First-principles data

Nb (niobium) (Im-3m), N interstitial migration, highest saddle point along the three-dimensional migration path, N with 4 Nb in its first coordination shell by r²SCAN => shortest N-Nb interatomic distance 2.05 Å, separation of the nitrogen atom from the closest ideal N-neighboring niobium lattice site 1.86 Å, jump length λ of the nitrogen atom 1.66 Å